## F1 Mg1 P1 Sr1 (P4/nmm)
rev-vdW-DF2 results
lowest zone-center optical phonon frequency (negative if imaginary): 79.06 cm^-1

## Ti5 W1 (P6/mmm)
EAM (force field) results
lowest zone-center optical phonon frequency (negative if imaginary): -77.41 cm^-1

## C2Cl4N3P (Cmcm), at 2 GPa
rVV10 results
lowest zone-center optical phonon frequency (negative if imaginary): 43.27 cm^-1

## As1 Au3 Bi2 H3 La3 (R3)
PBEsol results
lowest zone-center optical phonon frequency (negative if imaginary): 42.04 cm^-1

## Ba1 Cu4 P2 (R3̄m)
PET-OMat-S (machine-learned potential) results
lowest zone-center optical phonon frequency (negative if imaginary): 69.77 cm^-1

## C6 V1 Zr5 (C2/m)
SevenNet-0 (machine-learned potential) results
lowest zone-center optical phonon frequency (negative if imaginary): 142.1 cm^-1

## Cu2 Pt1 Ti1 (P4/mmm)
PET-OMat-S (machine-learned potential) results
lowest zone-center optical phonon frequency (negative if imaginary): 88.53 cm^-1

## tetragonal BaCu₂S₂, under +1.8% shear between [001] and [100]
PBEsol results
lowest zone-center optical phonon frequency (negative if imaginary): 74.48 cm^-1

## Ni1 Rh1 Ru4 Ta2 (P4/mmm)
SevenNet-0 (machine-learned potential) results
lowest zone-center optical phonon frequency (negative if imaginary): 64.08 cm^-1

## Ca2 Pb4 Pd1 Pt1 (Amm2)
PET-MAD-S 1.6 (machine-learned potential) results
remark: doubtful: it relaxed to a cell whose proportions differ from the given one's by over 8%
lowest zone-center optical phonon frequency (negative if imaginary): 42.95 cm^-1

## Co1 La1 Sn1 (P4/nmm)
r²SCAN results
remark: doubtful
lowest zone-center optical phonon frequency (negative if imaginary): 80.07 cm^-1

## ε-FeSi, at a pressure of 8 GPa
PBEsol results
lowest zone-center optical phonon frequency (negative if imaginary): 220.2 cm^-1